Simulation summary

With DFT-r2SCAN, we obtain for the (111) surface of α-AuTi3 (Pm-3m) (13.9 Å film) a workfunction of 4.3 eV.

Calculations on the (010) fergusonite YNbO₄ surface (C2/c, monoclinic) (d_slab = 16.4 Å) with DFT-PBE (remark: doubtful: it includes the strain energy of another functional's geometry) yield a surface formation energy of 1.1 J m-2.